monoclinic HfO2 (P21/c), Zr on Hf's site next to interstitial O, charge 0, on the O site with 3 Hf at 2.04 to 2.14 Å by r2SCAN (remark: such values missed their lab check, which had only other elements; the frozen core may make Hf's shifts 10 to 20% too large) => defect-induced change in the 4f binding energy of one hafnium atom 2.7 Å from the center of the defect (initial-state model, relative to the perfect crystal) 0.27 eV, defect-induced change in the 4f binding energy of one hafnium atom 3.1 Å from the center of the defect (initial-state model, relative to the perfect crystal) 0.20 eV